ωB97X-D3(BJ) predicts that the association complex formed by NiCl₂ and GeH₄ in the gas phase before they exchange ligands to yield NiHCl and GeH₃Cl (in the S = 1 spin state) has a Ge-Cl distance (bond that the reaction forms) of 3.62 Å and a Ge-Cl Mayer bond order (bond that the reaction forms) of 0.00.